formula; space group; method; result
Fe2Pt2O7; Fd-3m; r2SCAN+U; "nearest-neighbour Pt–O distance 1.98 Å; nearest-neighbour Fe–O distance 2.10 Å"
Li2AgAsO4; I-42m; DFT (r2SCAN); "EFG Vzz (As) -0.99 ×10²¹ V/m²; asymmetry parameter of the electric field gradient at As 0.00; abs(CQ) for As 7.42 MHz; highest ν_NQR(As) 3.71 MHz; EFG Vzz (O) 11.9 ×10²¹ V/m²; asymmetry parameter of the electric field gradient at O 0.14"